Calculations on the AgNbO₃/CaSnO₃ heterojunction, pseudomorphic on KTaO₃(001) with a dielectric-dependent hybrid with spin–orbit coupling yield a VBO (AgNbO₃ − CaSnO₃) of 1.50 eV, a calculated band gap of AgNbO₃ of 2.24 eV and a calculated band gap of CaSnO₃ of 4.83 eV. With r2SCAN+rVV10, we obtain for hexagonal La(0001) on top of rhombohedral Al₂O₃(0001) a shortest interfacial contact distance of 2.52 Å and an interface dipole potential step ΔV of 0.486 eV. With r2SCAN+rVV10, we obtain for Tl₂PtCl₆(111) on top of BaF₂(111) a separation work of 0.297 J/m2, a shortest interfacial contact distance of 2.73 Å and an interface dipole potential step ΔV of 0.294 eV. With r2SCAN+rVV10 with HSE06 band edges, we obtain for SrSe(100)/Cu₂CdSnTe₄(001) a VBO (SrSe − Cu₂CdSnTe₄) of -1.03 eV and a CBO (SrSe − Cu₂CdSnTe₄) of 1.40 eV. With r2SCAN+rVV10 with HSE06 band edges, we obtain for Fm-3m Ir(100) on Pnma SrHfO3(101) (remark: this method failed a lab check: a barrier's change between two metals on one substrate) an electron injection barrier of 3.01 eV and a hole injection barrier of 2.73 eV. Calculations on La₂Hf₂O₇(110) on top of Cu₂SnS₃(010) with r2SCAN+rVV10 yield a separation work of 0.941 J/m2, a shortest interfacial contact distance of 2.00 Å and an interface dipole potential step ΔV of -1.08 eV. With r2SCAN+rVV10 with HSE06 band edges, we obtain for Cu₂SnS₃(010)/Cu₂GeS₃(010) a VBO (Cu₂SnS₃ − Cu₂GeS₃) of 0.0687 eV and a CBO (Cu₂SnS₃ − Cu₂GeS₃) of -0.559 eV. Calculations on KMgF₃(110) on top of BaZnO₂(01-12) with r2SCAN+rVV10 yield a separation work of 1.52 J/m2, a shortest interfacial contact distance of 2.02 Å and an interface dipole potential step ΔV of 0.459 eV. With r2SCAN+rVV10, we obtain for BaMoO₃(100) on top of BaNbO₃(100) a separation work of 3.32 J/m2, a shortest interfacial contact distance of 2.06 Å and a contact potential difference V_CPD of 0.831 eV. Calculations on TaMoC2 (P4/mmm) with r2SCAN meta-GGA yield a calculated band gap Eg of 0.0 eV. With HSE06 with spin–orbit coupling, we obtain for the InₓGa₁₋ₓAs (x = 0.9375)/GaAs₁₋ₓSbₓ (x = 0.8125) heterojunction, pseudomorphic on AlAs₀.₃₇₅Sb₀.₆₂₅(001) a CBO (GaAs₀.₁₈₇₅Sb₀.₈₁₂₅ − In₀.₉₃₇₅Ga₀.₀₆₂₅As) of 0.752 eV, a VBO (In₀.₉₃₇₅Ga₀.₀₆₂₅As − GaAs₀.₁₈₇₅Sb₀.₈₁₂₅) of -0.507 eV, a calculated band gap of In₀.₉₃₇₅Ga₀.₀₆₂₅As of 0.334 eV and a calculated band gap of GaAs₀.₁₈₇₅Sb₀.₈₁₂₅ of 0.578 eV. With HSE06 with spin–orbit coupling, we obtain for the InₓGa₁₋ₓAs (x = 0.9375)/In₀.₃₁₂₅Al₀.₆₈₇₅As₀.₃₁₂₅Sb₀.₆₈₇₅ heterojunction, pseudomorphic on In₀.₆₂₅Al₀.₃₇₅As(001) a CBO (In₀.₃₁₂₅Al₀.₆₈₇₅As₀.₃₁₂₅Sb₀.₆₈₇₅ − In₀.₉₃₇₅Ga₀.₀₆₂₅As) of 1.21 eV, a VBO (In₀.₉₃₇₅Ga₀.₀₆₂₅As − In₀.₃₁₂₅Al₀.₆₈₇₅As₀.₃₁₂₅Sb₀.₆₈₇₅) of -0.298 eV, a calculated band gap of In₀.₉₃₇₅Ga₀.₀₆₂₅As of 0.341 eV and a calculated band gap of In₀.₃₁₂₅Al₀.₆₈₇₅As₀.₃₁₂₅Sb₀.₆₈₇₅ of 1.25 eV.